TaIr in I41/amd, (110) surface, 9.6 Å film; GGA-PBEsol; E_vac − EF 3.94 eV
orthorhombic NiSc3C4 in Immm, (100) facet, t_film = 8.5 Å; r²SCAN; E_vac − EF 3.90 eV
Zr2AuZn in P4/mmm, (110) surface, 6.6 Å film; HSE; E_vac − EF 3.83 eV
trigonal SnGa2Co2 in P-3m1, (0001) facet, t_film = 14.6 Å; mBEEF; E_vac − EF 4.84 eV